crystal; space group; case; method; remark; result
skutterudite BaRu4Sb12; -; Ni atom occupying a Ru lattice site (NiRu), 1 in every 8 substituted; GGA-PBEsol; -; density of states within about 0.4 eV of the Fermi level 0.450 states/eV per atom
Na2ThP2; P-3m1; Si atom occupying a P lattice site (SiP), 1 in every 18 substituted; r²SCAN; -; "lattice constant a 4.392 Å; lattice constant c 7.406 Å; mean distance from the doped site to its 7 nearest neighbours 2.970 Å; change in volume per atom 0.644 %"
HfSnSe2Te2 (100); C2/m; 12.4 Å thin film; HSE06; doubtful: it includes the strain energy of another functional's geometry; surface energy -0.08 J/m²
Rh5Al; Cmmm; Zn substituting for Al, 1 in 6; HSE06; -; substitution energy 1.71 eV
SrCoO6At; P312; -; r²SCAN; -; energy of formation -1.33 eV per atom
Sc4Ir3; R-3m; -; HSE06; doubtful: it includes the strain energy of another functional's geometry; energy of formation -1.06 eV per atom
BaAg2BSe4; I-42m; neutral B-site vacancy (VB), 32-atom simulation cell, with respect to the elemental phases; HSE06; doubtful: it includes the strain energy of another functional's geometry; defect formation energy 3.09 eV
FeCo2 (110); C2/m; 6.8 Å thin film; r²SCAN; doubtful: this method may have relaxed the cell to another structure than the given one; work function 4.19 eV
Pd2AgZn6 (10-10); P-62m; 12.8 Å thin film; HSE06; doubtful: it includes the strain energy of another functional's geometry; surface energy 1.16 J/m²
Ti2V2AlN3; P63/mmc; O atom occupying a N lattice site (O(N)) (next to 6 Ti), 16.7% O substitution; r2SCAN+D3(BJ)-ATM; -; density of states within about 0.4 eV of the Fermi level 0.513 states/eV per atom
Zr3VO; Cmcm; -; HSE06; -; theoretical band gap 0.00 eV
HfTi2SnS8; C2/m; -; r2SCAN+rVV10; -; density of states within about 0.4 eV of the Fermi level 0.122 states/eV per atom
Ni3Al2ZnGa; C2/m; -; SCAN; -; density of states within about 0.4 eV of the Fermi level 0.469 states/eV per atom
Ca2Ni3CuSi2; P3m1; neutral N interstitial defect (N(i)), 32-atom supercell; HSE06; -; density of states within about 0.4 eV of the Fermi level 0.344 states/eV per atom
cubic perovskite BaSnO3; -; Gd atom occupying a Ba lattice site (GdBa), 12.5% Gd substitution; GGA-PBEsol; doubtful; "net spin moment of the cell 6.915 μB; largest spin moment on one atom 6.887 μB"
Ca5MgSe6; P-62m; -; HSE06; -; theoretical band gap 3.20 eV
Fe2Ga; P21/m; -; GGA-PBEsol; doubtful: it relaxed to a cell whose proportions differ from the given one's by over 8%; volume 11.8 Å³ per atom
Ca2SiO4 (010); C2/c; 11.0 Å thin film; HSE06; -; theoretical band gap 5.15 eV
Ba2PdCuAl6; R-3m; neutral Al-site vacancy (VAl), 40-atom supercell; HSE06; -; density of states within about 0.4 eV of the Fermi level 0.271 states/eV per atom
Ca4PbGeO8; Cmmm; -; SevenNet-l3i5 (machine-learned potential); -; highest zone-centre vibration of the computed cell 757.1 cm⁻¹
AuGaTe2; Ibam; sheet, 1 layer; SCAN; -; theoretical band gap 1.22 eV
CuBiSeTe; -; neutral Se-on-Te antisite defect (SeTe) in a sheet, 32-atom supercell; GGA-PBEsol; -; ionization potential 4.96 eV
Cu2ZnSiSSe3 (010); Cm; 15.4 Å thin film; LDA; -; ionization potential 5.50 eV
TaTi5Fe2; P-4m2; -; r2SCAN-L; doubtful: it includes the strain energy of another functional's geometry; energy of mixing from Ta3Fe and Ti3Fe in the Pm-3n structure -5.441 meV/atom